With r²SCAN, we obtain for O at the Σ9 (221)[1-10] symmetric tilt grain boundary in fcc Cu (most stable site, one solute atom per 0.77 nm²) a shortest O-Cu distance from the solute of 2.01 Å, a Bader charge of the O solute of -1.11 e and a Voronoi volume of the O solute of 9.0 Å³.